DFT results

Crystal  Symmetry  Case  Functional  Result
InIrSr  P4/nmm  start: r²SCAN  G0W0's levels and their symmetry (from r2SCAN, with HSE06's spin-orbit coupling)  energy margin of the topological classification (G0W0) 0.32 eV; signed inversion gap at the G0W0 level (negative when bands are inverted) 0.32 eV
MoCrGaTe4  R3m  -  r2SCAN  density 6.68 g/cm^3; formation energy ΔE_cp relative to the most competing phases 76 meV/atom; energy of cohesion 3.33 eV per atom
Al2MgO4  P21  -  r2SCAN  net magnetic moment μ 0.00 μB per atom
doubly ordered perovskite WMnNdNaO6  -  -  r2SCAN  density 6.82 g/cm^3; formation energy ΔE_cp relative to the most competing phases -21 meV/atom
Ca2CuZnGeAs  P-6m2  -  r2SCAN  net magnetic moment μ 0.00 μB per atom
AlScBaTe4  I-4  -  r2SCAN+rVV10  density 4.68 g/cm^3; formation energy ΔE_cp relative to the most competing phases 153 meV/atom; energy of cohesion 4.10 eV per atom
CrNbAs2  P-3m1  -  r2SCAN  incompressibility 120 GPa
BiCaNaO4 (112)  Pnma  -  r2SCAN  surface energy 0.95 J m⁻²
Pa2In4O11  P2  -  r2SCAN  formation enthalpy -2.58 eV per atom
MgSc4ON4  I4/m  -  r2SCAN  modulus of elasticity in shear 152 GPa; modulus of elasticity 364 GPa
Zn2Y2O5  P21/c  -  r2SCAN  V/N 13.6 Å³/atom
SnCoSi2  P4/mbm  -  r2SCAN  V/N 20.0 Å³/atom
ordered Zr0.25Ti0.75N  Cmmm  -  r2SCAN  incompressibility 282 GPa
ZrRuO4  I41md  -  HSE06  computed E_g 1.57 eV
Sc2BiO5  C2/c  -  r2SCAN+rVV10  net magnetic moment μ 0.00 μB per atom
YSbSe4  Cc  -  r2SCAN+rVV10  density 5.40 g/cm^3; formation energy ΔE_cp relative to the most competing phases 13 meV/atom; energy of cohesion 4.03 eV per atom
VZr2SrN5  P21/c  -  r2SCAN+rVV10  V/N 14.0 Å³/atom
RuCu2O6  P21/m  -  r2SCAN  V/N 14.1 Å³/atom
V2CuO5  Pmmn  -  r2SCAN+U  V/N 13.7 Å³/atom
Mg2AsBr  I-42d  -  r2SCAN  incompressibility 34 GPa
AlAgO2  I-42d  -  AFQMC on cohesion (against r2SCAN)  auxiliary-field quantum Monte Carlo correction to the cohesive energy -0.01 eV per atom
Cu2PSe4F  Fmm2  -  r2SCAN+rVV10  density 4.79 g/cm^3; formation energy ΔE_cp relative to the most competing phases 40 meV/atom; energy of cohesion 3.46 eV per atom; density of states at the Fermi level 0.77 per eV per atom
Ti3AlTbCa3O12 (10-11)  R3  -  r2SCAN  surface energy 1.08 J m⁻²
IrSi2O6  P-1  -  r2SCAN+rVV10  density 5.12 g/cm^3; formation energy ΔE_cp relative to the most competing phases 150 meV/atom; energy of cohesion 6.03 eV per atom
Bi2ZnZr  P6mm  -  r2SCAN+rVV10  formation enthalpy 0.03 eV per atom
VSr3Sb3  Cmce  -  r2SCAN  formation enthalpy -0.95 eV per atom
YSi2N3  Cmcm  -  r2SCAN  formation enthalpy -1.23 eV per atom
Fe6InRh5O18  P-31m  -  r2SCAN+U  V/N 10.9 Å³/atom
CoNi8  I4/mmm  -  r2SCAN  V/N 10.5 Å³/atom
Cu2KCl4F  P-1  -  r2SCAN  computed E_g 0.20 eV
CdGa2SnAs4  I-42m  -  r2SCAN+rVV10  V/N 25.1 Å³/atom
ScZn2  P63/mmc  -  r2SCAN  net magnetic moment μ 0.00 μB per atom